Calculated properties

Q: What does r2SCAN give for an O atom (bonded to 2 Ga and 1 Zn; 3.24 Å from the defect) at an O vacancy holding one H (charge -1; as H on metal; the missing O was bonded to 3 Ga; nearest metals Ga at 1.6 Å, Ga at 1.7 Å, Ga at 2.1 Å, Ga at 3.4 Å and Ga at 3.5 Å) in a-InGaZnO (In:Ga:Zn = 1:4:1) (remark: such values missed their lab check; a learned potential made the glass; metals trap two of the electrons, and in HSE06 such forms are almost never as stable as charge +1; the sign means little, as η is near 1)?
A: The quadrupole coupling C_Q of ¹⁷O is 5.30 MHz and the field-gradient asymmetry η is 0.95.

Task: estimate the r2SCAN result for an O atom (bonded to 2 In, 1 Ga and 1 Zn; 2.59 Å from the defect) at an O vacancy (charge +2; the missing O was bonded to 2 Ga and 1 Zn; nearest metals Zn at 2.1 Å, Ga at 2.4 Å, Zn at 2.9 Å, Ga at 2.9 Å and In at 3.1 Å) in amorphous InGaZnO4 (remark: such values missed their lab check; a learned potential made the glass).
Answer: quadrupole coupling C_Q of ¹⁷O -2.20 MHz and field-gradient asymmetry η 0.13

Task: estimate the r2SCAN result for an O atom (bonded to 2 In and 1 Ga; 2.42 Å from the defect) at interstitial H (charge -1; as a hydroxyl; nearest metals In at 2.6 Å, In at 2.6 Å, In at 2.8 Å, In at 2.9 Å and In at 3.3 Å) in amorphous In-Ga oxide (In:Ga = 2:1) (remark: such values missed their lab check; a learned potential made the glass; metals trap two of the electrons, and in HSE06 such forms are almost never as stable as charge +1).
Answer: quadrupole coupling C_Q of ¹⁷O 4.40 MHz and field-gradient asymmetry η 0.44

Task: estimate the r2SCAN with semicore states result for an O atom (bonded to 1 In, 1 Ga and 1 Zn at 1.84 to 2.06 Å) in a-InGaZnO (In:Ga:Zn = 3:2:1) (defect-free, quenched sample 8) (remark: such values missed their lab check; a learned potential made the glass).
Answer: quadrupole coupling C_Q of ¹⁷O -3.14 MHz

Q: What does HSE06 on r2SCAN geometries give for an O atom (bonded to 3 In and 1 Ga; 2.78 Å from the defect) at an O vacancy holding one H (charge -1; as H on metal; the missing O was bonded to 1 In and 2 Ga; nearest metals Ga at 1.5 Å, In at 1.6 Å, Ga at 2.3 Å, Ga at 3.3 Å and In at 3.4 Å) in amorphous ternary oxide containing indium and gallium in a mole ratio of 1 to 2 (remark: such values missed their lab check; a learned potential made the glass; metals trap two of the electrons, and in HSE06 such forms are almost never as stable as charge +1)?
A: The quadrupole coupling C_Q of ¹⁷O is 1.73 MHz.

Task: estimate the r2SCAN result for an O atom (bonded to 2 In, 1 Ga and 1 Zn; 3.29 Å from the defect) at an O vacancy holding one H (charge -1; as H on metal; the missing O was bonded to 3 In and 1 Ga; nearest metals Ga at 2.0 Å, In at 2.3 Å, In at 2.3 Å, In at 2.4 Å and Ga at 2.8 Å) in a-InGaZnO (In:Ga:Zn = 2:3:1) (remark: such values missed their lab check; a learned potential made the glass; it may ionize in a larger cell; metals trap two of the electrons, and in HSE06 such forms are almost never as stable as charge +1; includes a lasting rearrangement of the glass).
Answer: quadrupole coupling C_Q of ¹⁷O -4.19 MHz and field-gradient asymmetry η 0.53

Q: What does LAK on r2SCAN geometries give for an O atom (bonded to 1 In and 2 Ga; 3.28 Å from the defect) at an O vacancy with two H 4.2 and 7.2 Å away (charge +2; as one H on metal and a hydroxyl; the missing O was bonded to 3 Ga; the metals nearest to the vacant site are Ga at 1.9 Å, Ga at 2.2 Å, Ga at 2.3 Å, Ga at 3.0 Å and Ga at 3.0 Å) in amorphous ternary oxide containing indium and gallium in a mole ratio of 1 to 5 (remark: such values missed their lab check; a learned potential made the glass)?
A: The quadrupole coupling C_Q of ¹⁷O is 5.04 MHz.

Task: estimate the HSE06 on r2SCAN geometries result for an O atom (bonded to 2 In and 1 Ga; 3.06 Å from the defect) at an O vacancy with one H 3.7 Å away (charge -1; as H on metal; the missing O was bonded to 1 In and 2 Ga; the metals nearest to the vacant site are In at 1.5 Å, In at 2.0 Å, In at 2.4 Å, In at 3.3 Å and Ga at 3.3 Å) in amorphous ternary oxide containing indium and gallium in a mole ratio of 1 to 1 (remark: such values missed their lab check; a learned potential made the glass; it may ionize in a larger cell; metals trap two of the electrons, and in HSE06 such forms are almost never as stable as charge +1).
Answer: quadrupole coupling C_Q of ¹⁷O 5.44 MHz

Task: estimate the HSE06 on r2SCAN geometries result for an O atom (bonded to 1 In and 3 Zn; 3.10 Å from the defect) at an O vacancy (charge +2; the missing O was bonded to 2 In and 2 Zn; nearest metals In at 2.2 Å, Zn at 2.5 Å, Zn at 2.5 Å, Zn at 2.9 Å and Zn at 3.2 Å) in a-InGaZnO (In:Ga:Zn = 5:1:6) (remark: such values missed their lab check; a learned potential made the glass; includes a lasting rearrangement of the glass).
Answer: quadrupole coupling C_Q of ¹⁷O -2.19 MHz

Q: What does r2SCAN give for an O atom (bonded to 3 In; 3.42 Å from the defect) at an O vacancy holding one H (charge +1; as H on metal; the missing O was bonded to 3 In and 1 Zn; nearest metals In at 2.0 Å, In at 2.3 Å, Zn at 2.6 Å, In at 2.7 Å and In at 3.6 Å) in amorphous ternary oxide containing indium and zinc in a mole ratio of 1 to 3 (remark: such values missed their lab check; a learned potential made the glass)?
A: The quadrupole coupling C_Q of ¹⁷O is 4.66 MHz and the field-gradient asymmetry η is 0.30.

Q: What does HSE06 on r2SCAN geometries give for an O atom (bonded to 2 Ga and 1 Zn; 3.52 Å from the defect) at interstitial H (charge +1; as a hydroxyl; nearest metals Ga at 2.3 Å, Ga at 2.4 Å, In at 2.8 Å, Ga at 2.9 Å and In at 3.0 Å) in a-InGaZnO (In:Ga:Zn = 1:2:1) (remark: such values missed their lab check; a learned potential made the glass; includes a lasting rearrangement of the glass)?
A: The quadrupole coupling C_Q of ¹⁷O is 5.89 MHz.

Q: What does LAK on r2SCAN geometries give for an O atom (bonded to 2 In, 1 Ga and 1 Zn; 3.72 Å from the defect) at interstitial H (charge -1; as a hydroxyl; nearest metals In at 2.5 Å, In at 2.5 Å, Zn at 2.9 Å, In at 2.9 Å and Zn at 3.0 Å) in a-InGaZnO (In:Ga:Zn = 2:1:3) (remark: such values missed their lab check; a learned potential made the glass; metals trap two of the electrons, and in HSE06 such forms are almost never as stable as charge +1; includes a lasting rearrangement of the glass)?
A: The quadrupole coupling C_Q of ¹⁷O is -2.09 MHz.

Task: estimate the LAK on r2SCAN geometries result for an O atom (bonded to 3 In and 1 Ga; 3.71 Å from the defect) (the higher in coupling of 2 such) at interstitial H (charge -1; as a hydroxyl; nearest metals Ga at 2.3 Å, In at 2.6 Å, In at 2.8 Å, Ga at 3.0 Å and In at 3.3 Å) in amorphous ternary oxide containing indium and gallium in a mole ratio of 3 to 1 (remark: such values missed their lab check; a learned potential made the glass; the structure isn't a minimum in HSE06; it may ionize in a larger cell; metals trap two of the electrons, and in HSE06 such forms are almost never as stable as charge +1; includes a lasting rearrangement of the glass).
Answer: quadrupole coupling C_Q of ¹⁷O 3.11 MHz

Task: estimate the HSE06 on r2SCAN geometries result for an O atom (bonded to 4 Ga; 2.47 Å from the defect) at an O vacancy with one H 2.9 Å away (charge -1; as H on metal; the missing O was bonded to 3 Ga; the metals nearest to the vacant site are Ga at 1.3 Å, Ga at 1.6 Å, Ga at 2.6 Å, Ga at 3.5 Å and Ga at 3.5 Å) in amorphous Ga2O3 (remark: such values missed their lab check; a learned potential made the glass; metals trap two of the electrons).
Answer: quadrupole coupling C_Q of ¹⁷O -1.82 MHz

Task: estimate the r2SCAN result for an O atom (bonded to 3 In; 3.53 Å from the defect) at an O vacancy holding one H (charge -1; as H on metal; the missing O was bonded to 4 In; nearest metals In at 1.9 Å, In at 2.0 Å, In at 2.3 Å, In at 2.9 Å and Zn at 3.7 Å) in amorphous In-Zn oxide (In:Zn = 5:1) (remark: such values missed their lab check; a learned potential made the glass; it may ionize in a larger cell; metals trap two of the electrons, and in HSE06 such forms are almost never as stable as charge +1).
Answer: quadrupole coupling C_Q of ¹⁷O 4.16 MHz and field-gradient asymmetry η 0.33

Q: What does LAK on r2SCAN geometries give for an O atom (bonded to 2 In and 3 Zn; 3.10 Å from the defect) at an O vacancy (charge 0; the missing O was bonded to 2 In and 2 Zn; nearest metals Zn at 1.5 Å, Zn at 1.6 Å, In at 2.3 Å, In at 2.6 Å and Zn at 2.9 Å) in amorphous ternary oxide containing indium and zinc in a mole ratio of 1 to 2 (remark: such values missed their lab check; a learned potential made the glass; the sign means little, as η is near 1)?
A: The quadrupole coupling C_Q of ¹⁷O is -1.80 MHz.

Task: estimate the LAK on r2SCAN geometries result for an O atom (bonded to 1 Ga and 2 Zn; 3.70 Å from the defect) at an O vacancy holding one H (charge +1; as H on metal; the missing O was bonded to 1 Ga and 3 Zn; nearest metals Zn at 2.0 Å, Zn at 2.0 Å, Ga at 2.1 Å, Zn at 2.1 Å and Ga at 3.2 Å) in amorphous Ga-Zn oxide (Ga:Zn = 1:1) (remark: such values missed their lab check; a learned potential made the glass).
Answer: quadrupole coupling C_Q of ¹⁷O 2.88 MHz

Q: What does r2SCAN with semicore states give for an O atom (bonded to 1 Ga and 3 Zn at 1.95 to 2.03 Å) in amorphous ternary oxide containing gallium and zinc in a mole ratio of 1 to 5 (defect-free, quenched sample 3) (remark: such values missed their lab check; a learned potential made the glass)?
A: The quadrupole coupling C_Q of ¹⁷O is 2.02 MHz.

Task: estimate the HSE06 on r2SCAN geometries result for an O atom (bonded to 2 In and 1 Zn; 3.34 Å from the defect) at an O vacancy holding one H (charge -1; as H on metal; the missing O was bonded to 4 In; nearest metals In at 1.7 Å, In at 2.4 Å, In at 2.5 Å, In at 2.5 Å and Zn at 2.8 Å) in amorphous ternary oxide containing indium and zinc in a mole ratio of 2 to 1 (remark: such values missed their lab check; a learned potential made the glass; it may ionize in a larger cell; metals trap two of the electrons, and in HSE06 such forms are almost never as stable as charge +1; includes a lasting rearrangement of the glass).
Answer: quadrupole coupling C_Q of ¹⁷O 4.77 MHz

Task: estimate the HSE06 on r2SCAN geometries result for an O atom (bonded to 4 In; 3.95 Å from the defect) at an O vacancy (charge +2; the missing O was bonded to 2 In and 2 Zn; nearest metals Zn at 2.1 Å, Zn at 2.2 Å, In at 2.3 Å, In at 2.8 Å and In at 3.3 Å) in amorphous ternary oxide containing indium and zinc in a mole ratio of 1 to 1 (remark: such values missed their lab check; a learned potential made the glass).
Answer: quadrupole coupling C_Q of ¹⁷O 2.55 MHz

Q: What does HSE06 on r2SCAN geometries give for an O atom (of a hydroxyl; neighbours Zn at 1.97 Å (which has 4 O), Zn at 2.01 Å (4 O), Zn at 2.06 Å (4 O); H at 1.006 Å; 1.01 Å from the defect) at interstitial H (charge +1; as a hydroxyl; nearest metals Zn at 2.2 Å, Zn at 2.3 Å, Zn at 2.4 Å, Zn at 2.5 Å and Zn at 2.6 Å) in amorphous ternary oxide containing indium and zinc in a mole ratio of 1 to 5 (remark: such values missed their lab check; a learned potential made the glass)?
A: The quadrupole coupling C_Q of ¹⁷O is -3.17 MHz and the field-gradient asymmetry η is 0.56.

Q: What does LAK on r2SCAN geometries give for an O atom (bonded to 2 In and 2 Zn at 1.95 to 2.45 Å) in amorphous In-Ga-Zn oxide (In:Ga:Zn = 1:1:2) (defect-free, quenched sample 7) (remark: such values missed their lab check; a learned potential made the glass)?
A: The quadrupole coupling C_Q of ¹⁷O is -2.42 MHz.

Task: estimate the LAK on r2SCAN geometries result for an O atom (bonded to 2 Ga and 1 Zn; to 2 Ga and 2 Zn without the defect; 3.65 Å from the defect) at interstitial H (charge +1; as a hydroxyl; nearest metals Ga at 2.3 Å, Zn at 2.6 Å, Zn at 2.6 Å, Ga at 3.1 Å and Zn at 3.1 Å) in amorphous Ga-Zn oxide (Ga:Zn = 2:1) (remark: such values missed their lab check; a learned potential made the glass).
Answer: quadrupole coupling C_Q of ¹⁷O -4.41 MHz

Q: What does LAK on r2SCAN geometries give for an O atom (bonded to 4 In; 2.59 Å from the defect) at an O vacancy (charge 0; the missing O was bonded to 4 In; nearest metals In at 1.7 Å, In at 2.0 Å, In at 2.3 Å, In at 2.7 Å and In at 3.4 Å) in amorphous In2O3 (remark: such values missed their lab check; a learned potential made the glass)?
A: The quadrupole coupling C_Q of ¹⁷O is 3.84 MHz.

Task: estimate the r2SCAN result for an O atom (bonded to 1 In and 3 Zn; 2.50 Å from the defect) at an O vacancy holding one H (charge -1; as H on metal; the missing O was bonded to 1 In, 1 Ga and 1 Zn; nearest metals Zn at 1.5 Å, Ga at 1.8 Å, In at 2.0 Å, Ga at 2.7 Å and Zn at 3.5 Å) in a-InGaZnO (In:Ga:Zn = 2:1:1) (remark: such values missed their lab check; a learned potential made the glass; the structure isn't a minimum in HSE06; it may ionize in a larger cell; metals trap two of the electrons, and in HSE06 such forms are almost never as stable as charge +1).
Answer: quadrupole coupling C_Q of ¹⁷O -2.52 MHz and field-gradient asymmetry η 0.18

Q: What does r2SCAN give for an O atom (bonded to 1 Ga and 2 Zn; 3.50 Å from the defect) at an O vacancy holding one H (charge -1; as H on metal; the missing O was bonded to 1 Ga and 3 Zn; nearest metals Zn at 1.7 Å, Ga at 1.9 Å, Zn at 1.9 Å, Zn at 2.0 Å and Zn at 3.5 Å) in amorphous ternary oxide containing gallium and zinc in a mole ratio of 1 to 2 (remark: such values missed their lab check; a learned potential made the glass; it may ionize in a larger cell; metals trap two of the electrons, and in HSE06 such forms are almost never as stable as charge +1)?
A: The quadrupole coupling C_Q of ¹⁷O is 4.56 MHz and the field-gradient asymmetry η is 0.63.

Q: What does LAK on r2SCAN geometries give for an O atom (bonded to 3 Ga; 3.05 Å from the defect) at an O vacancy holding one H (charge +1; as H on metal; the missing O was bonded to 1 In, 1 Ga and 2 Zn; nearest metals Zn at 1.9 Å, Zn at 2.0 Å, Ga at 2.4 Å, In at 2.4 Å and Zn at 2.9 Å) in a-InGaZnO (In:Ga:Zn = 1:3:6) (remark: such values missed their lab check; a learned potential made the glass)?
A: The quadrupole coupling C_Q of ¹⁷O is 4.52 MHz.